Crystal	Symmetry	Case	Functional	Remark	Result
pyrite-type GeN2	-	at 15 GPa	DFT-PBEsol	-	volume 8 Å³ per atom
ZrMo5C6	No. 123	-	hybrid DFT (HSE06)	-	density of states within about 0.4 eV of the Fermi level 0.459 states/eV per atom
Sr4PBiO	No. 107	-	DFT-PBEsol	doubtful	hole mass (harmonic mean over directions) 0.277 m_e
KInSi2O6	No. 15	-	PBEsol+D3	-	mean electron effective mass 0.44 electron masses
CdHg4SeTe4	R3m	+3% biaxial strain in the (11-20) plane	DFT-PBEsol	without LO-TO splitting	highest zone-center phonon frequency 165 cm⁻¹
MgHgSe2	No. 12	-	B3LYP	-	calculated smallest direct gap 2.473 eV
InZnAs2	No. 10	on the lattice of InAuAs2	DFT (r2SCAN)	-	density of states within about 0.2 eV of the Fermi level 0.430 states/eV per atom; mean Fermi velocity 7.290 10⁵ m/s; Drude plasma energy (mean over directions) 6.279 eV; resistivity times mean free path, ρλ (mean over directions) 11.79 10⁻¹⁶ Ω m²
Sr2AsI	No. 166	+1.5% uniaxial strain along [1-100]	CHGNet 0.3.0+D3(BJ) (machine-learned potential)	without LO-TO splitting	highest zone-center phonon frequency 135 cm⁻¹
PbPo	No. 216	-	PET-MAD-S 1.6 (machine-learned potential)	doubtful: the cell is unstable against strain in DFT	elastic constant C11 24.92 GPa; elastic constant C12 23.06 GPa; elastic constant C44 -3.49 GPa
TeSe2	C2/m	-3% biaxial strain in the (100) plane	DFT (LDA)	-	volume 30 Å³ per atom
PbBi2SnO6	No. 146	-	DFT-PBEsol	-	static dielectric constant 42
GeSiS4	No. 82	-	revPBE0	-	calculated smallest direct gap 4.618 eV
MgMnNi4Au2N2	No. 139	-3% biaxial strain in the (100) plane	DFT (r2SCAN)	not the ground state	volume 11 Å³ per atom
GeSi9C2	No. 25	+2.4% uniaxial strain along [100]	DFT (r2SCAN)	without LO-TO splitting	highest zone-center phonon frequency 619 cm⁻¹
In5AlSb6	No. 115	-	DFT-PBEsol	-	lowest optical phonon at the zone centre (negative if imaginary) 31.20 cm⁻¹; mean lattice thermal conductivity at 300 K 8.672 W/(m K); lattice thermal conductivity across the c axis at 300 K 9.516 W/(m K); mean lattice thermal conductivity at 300 K with a single isotope of each element 8.715 W/(m K)
Al4Se3Po2	C2/m	-	DFT-PBEsol	without LO-TO splitting	highest zone-center phonon frequency 306 cm⁻¹